Computed values

Mo3WS8 in Imm2 (+1.5% uniaxial strain along [001], other dimensions held) was studied in GGA-PBE (remark: doubtful), where its CBM effective mass equals 0.62 mₑ.
Within GGA-PBE, BaSc2TiO6 in R32, no. 155 is found to have a CBM effective mass of 1.05 mₑ.
Within GGA-PBE, ordered Ge0.5Si0.5O2 in P321, no. 150 is found to have a CBM effective mass of 0.57 mₑ.
Within GGA-PBE, ordered Ga0.8Al0.2P in Imm2, no. 44 ((001) plane strained biaxially by -3.6%) (remark: doubtful: differences from other cells or methods may come from unequal k-meshes, smearings or other settings) is found to have a CBM effective mass of 0.31 mₑ.
Within optB86b-vdW, TaNb2AsO10 in Pm, no. 6 is found to have a CBM effective mass of 0.78 mₑ.
Within GGA-PBE, Ge2Sb2S2Te3 in Cm is found to have a CBM effective mass of 0.13 mₑ.
Within r²SCAN, HfSO5 in Pnma, no. 62 is found to have a CBM effective mass of 0.95 mₑ.
Within GGA-PBE, Cs2TeSe2 in Cmc21, no. 36 (+0.8% uniaxial deformation along [010]) is found to have a CBM effective mass of 0.54 mₑ.